At the HSE06 level, V_O in barium silver oxide BaAg2O2 (I41/amd) (remark: further charges may be stable) shows a transition level above valence band (+2/+1) of 0.35 eV, a transition level below conduction band (+2/+1) of 2.71 eV, a transition level above valence band (+1/0) of 1.09 eV, a transition level below conduction band (+1/0) of 1.97 eV, a transition level above valence band (0/-2) of 3.01 eV and a transition level below conduction band (0/-2) of 0.05 eV. At the r²SCAN with HSE06 band edges level, Li_Cd in silver cadmium aluminum oxide AgCd2AlO4 (I-42m) (remark: further charges may be stable) shows a transition level above valence band (0/-1) of 0.86 eV and a transition level below conduction band (0/-1) of 0.50 eV. At the HSE06 level, Cl_O in strontium selenite (P21/m) (crystallographic site 2e, x/a = 0.83, y/b = 0.25, z/c = 0.89) shows a transition level above valence band (+1/0) of 3.02 eV, a transition level below conduction band (+1/0) of 2.13 eV, a transition level above valence band (0/-1) of 3.16 eV and a transition level below conduction band (0/-1) of 1.99 eV. At the HSE06 level, S_Al in AgAlSeS (Cc) shows a transition level above valence band (-2/-3) of 2.19 eV and a transition level below conduction band (-2/-3) of 0.49 eV. According to r²SCAN with HSE06 band edges, N_O in Rh2O3(II)-type aluminium oxide (8d site (0.15, 0.39, 0.4)) has a transition level above valence band (+3/+2) of 0.84 eV, a transition level below conduction band (+3/+2) of 6.65 eV, a transition level above valence band (+2/+1) of 1.10 eV, a transition level below conduction band (+2/+1) of 6.39 eV, a transition level above valence band (+1/0) of 1.66 eV and a transition level below conduction band (+1/0) of 5.83 eV. At the r2SCAN level, As on Si's site next to C on Si's site in 4H-SiC (P63mc) (remark: at or just beyond a band edge in HSE06) shows a transition level above valence band (+1/-1) of 2.69 eV. According to r²SCAN with HSE06 band edges, Cu_i in 3R β-copper thiocyanate (R3m) has a transition level above valence band (-2/-3) of 3.18 eV and a transition level below conduction band (-2/-3) of 0.24 eV. At the r²SCAN+rVV10 with HSE06 band edges level, V_Ge in layered monoclinic germanium(IV) selenide (crystallographic site 4e, x/a = 0.17, y/b = 0.15, z/c = 0.28) (remark: further charges may be stable) shows a transition level above valence band (+2/+1) of 0.10 eV, a transition level below conduction band (+2/+1) of 2.33 eV, a transition level above valence band (+1/0) of 0.17 eV, a transition level below conduction band (+1/0) of 2.27 eV, a transition level above valence band (0/-2) of 1.92 eV and a transition level below conduction band (0/-2) of 0.52 eV. According to HSE06, V_O–V_O in cubic yttrium(III) oxide (Ia-3) (remark: at or just beyond a band edge in HSE06) has a transition level above valence band (-1/-3) of 5.68 eV and a transition level below conduction band (-1/-3) of -0.02 eV. According to HSE06, Li_Ca in double perovskite Sr2CaWO6 (P21/c) has a transition level above valence band (+1/-1) of 1.02 eV and a transition level below conduction band (+1/-1) of 3.61 eV. At the r2SCAN level, Ge on Al's site next to Sc on Al's site in wurtzite AlN (P63mc) shows a transition level above valence band (+1/-1) of 4.00 eV. At the HSE06 level, H_i in baddeleyite-type niobium(V) oxynitride (P21/c) shows a transition level above valence band (+1/0) of 2.74 eV and a transition level below conduction band (+1/0) of 0.02 eV. At the r²SCAN with HSE06 band edges level, P on S's site in CuPt2S4 (P2/m) (site 4o at 0.28 0.27 0.23) shows a transition level above valence band (0/-1) of 0.03 eV and a transition level below conduction band (0/-1) of 0.87 eV. At the HSE06 level, V_Zn in zinc selenogallate (P-42m) shows a transition level above valence band (+2/+1) of 0.64 eV, a transition level below conduction band (+2/+1) of 1.53 eV, a transition level above valence band (+1/0) of 0.66 eV, a transition level below conduction band (+1/0) of 1.52 eV, a transition level above valence band (0/-1) of 1.13 eV and a transition level below conduction band (0/-1) of 1.04 eV. At the HSE06 level, Y_Hf–Si_Hf in ferroelectric orthorhombic hafnium dioxide shows a transition level above valence band (0/-1) of 1.04 eV, a transition level below conduction band (0/-1) of 5.04 eV, a transition level above valence band (-1/-3) of 5.23 eV and a transition level below conduction band (-1/-3) of 0.86 eV. At the r²SCAN+rVV10 with HSE06 band edges level, Mg_In in ordered CuIn0.5Al0.5Te2 (I-42m) shows a transition level above valence band (0/-1) of 0.05 eV and a transition level below conduction band (0/-1) of 1.15 eV. At the r²SCAN with HSE06 band edges level, Ge_Si in sinoite (disilicon dinitride oxide) shows a transition level above valence band (0/-2) of 5.27 eV and a transition level below conduction band (0/-2) of 1.33 eV. According to r²SCAN with HSE06 band edges, Cu_i in yttrium copper selenide YCuSe2 (C2/m) has a transition level above valence band (+1/0) of 1.91 eV and a transition level below conduction band (+1/0) of 0.06 eV. According to r²SCAN with HSE06 band edges, V_O in β-BaZr(PO4)2 (2d position, fractional coordinates 1/3, 2/3, 0.05) (remark: further charges may be stable; The perfect crystal gains by a distortion that a defect or a carrier set off in another calculation, so it is probably unstable at 0 K, and these numbers are for the undistorted form) has a transition level above valence band (+2/+1) of 2.21 eV, a transition level below conduction band (+2/+1) of 3.47 eV, a transition level above valence band (+1/0) of 2.79 eV and a transition level below conduction band (+1/0) of 2.89 eV. At the DD-RSH-CAM level, Ag vacancy in Rb2AgAs3Se6 (P21/c) (remark: further charges may be stable) shows a transition level above valence band (0/-1) of 0.82 eV and a transition level below conduction band (0/-1) of 1.81 eV. At the HSE06 level, V_Al in ordered AgAlTe1.5Se0.5 (C2) shows a transition level above valence band (+1/0) of 0.04 eV, a transition level below conduction band (+1/0) of 2.02 eV, a transition level above valence band (0/-1) of 0.48 eV, a transition level below conduction band (0/-1) of 1.59 eV, a transition level above valence band (-1/-2) of 1.02 eV and a transition level below conduction band (-1/-2) of 1.04 eV. At the HSE06 level, Er_Ba in barium gallium selenide BaGa2Se4 (Cccm) (remark: 4f levels left out) shows a transition level above valence band (+1/0) of 2.75 eV and a transition level below conduction band (+1/0) of 0.06 eV. At the PBE0 level, N_O–Mg_In in bixbyite indium sesquioxide (remark: at or just beyond a band edge in HSE06) shows a transition level above valence band (-1/-2) of 3.02 eV and a transition level below conduction band (-1/-2) of 0.28 eV. At the HSE06 level, As on Si's site in Ti2Pt2SnSi (Pm) (site 1b at 0.62 0.5 0.37) (remark: further charges may be stable) shows a transition level above valence band (+1/0) of 1.16 eV and a transition level below conduction band (+1/0) of 0.28 eV. At the r²SCAN with HSE06 band edges level, Ge_B in silver(I) orthoborate (R-3c) shows a transition level above valence band (+1/0) of 1.06 eV, a transition level below conduction band (+1/0) of 1.16 eV, a transition level above valence band (0/-1) of 1.63 eV and a transition level below conduction band (0/-1) of 0.59 eV. According to HSE06, Pr on As's site in orpiment (As2S3) (P21/c) (site 4e at 0.1 0.31 0.23) (remark: 4f levels left out) has a transition level above valence band (+2/0) of 0.85 eV, a transition level below conduction band (+2/0) of 1.87 eV, a transition level above valence band (0/-1) of 2.42 eV, a transition level below conduction band (0/-1) of 0.30 eV, a transition level above valence band (-1/-2) of 2.55 eV and a transition level below conduction band (-1/-2) of 0.17 eV. According to HSE06, Mo_Y in yttrium molybdenum oxide Y2Mo4O15 (P21/c) has a transition level above valence band (+3/+2) of 1.49 eV, a transition level below conduction band (+3/+2) of 3.31 eV, a transition level above valence band (+2/+1) of 2.16 eV, a transition level below conduction band (+2/+1) of 2.64 eV, a transition level above valence band (+1/0) of 3.46 eV and a transition level below conduction band (+1/0) of 1.34 eV. According to DD-RSH-CAM, O_i in zinc diselenite (Pbcn) (remark: further charges may be stable) has a transition level above valence band (0/-2) of 3.06 eV and a transition level below conduction band (0/-2) of 2.56 eV. According to r²SCAN with HSE06 band edges, Zn on Mg's site in MgO (Fm-3m) has a transition level above valence band (+1/0) of 0.94 eV and a transition level below conduction band (+1/0) of 5.61 eV. According to r²SCAN with HSE06 band edges, F on O's site in K2AlF5·H2O (Cmcm) has a transition level above valence band (+1/-1) of 4.85 eV and a transition level below conduction band (+1/-1) of 3.50 eV. At the HSE06 level, H_i in yttrium zinc oxide Y2ZnO4 (C2/m) shows a transition level above valence band (+1/-1) of 2.88 eV and a transition level below conduction band (+1/-1) of 1.75 eV. At the HSE06 level, N on O's site in YBiO4 (P2/c) (site 4g at 0.25 0.45 0.98) (remark: further charges may be stable) shows a transition level above valence band (0/-1) of 2.01 eV and a transition level below conduction band (0/-1) of 0.15 eV.